{"compound": "monoclinic hafnium(IV) oxide", "space_group": "#14", "system": "N_O–Ca_Hf, charge -2, spin 1/2, on the O site with 4 Hf at a mean 2.20 Å, about C1 symmetry, nucleus: O with 3 Hf at 2.11 to 2.16 Å and 1 Ca at 2.28 Å, 2.76 Å from the atom with the most spin", "method": "HSE06 hybrid DFT", "p contribution to the site's PAW-sphere spin magnetisation [electrons]": 0.017}
{"compound": "monoclinic zirconium(IV) oxide", "space_group": "#14", "system": "H_i–Y_Zr, charge +1, spin 1/2, about C1 symmetry, nucleus: O with 3 Zr at 2.14 to 2.17 Å and 1 O at 2.31 Å, 2.31 Å from the atom with the most spin", "method": "HSE06 hybrid DFT", "remark": "a lower, rearranged state exists", "p contribution to the site's PAW-sphere spin magnetisation [electrons]": 0.368}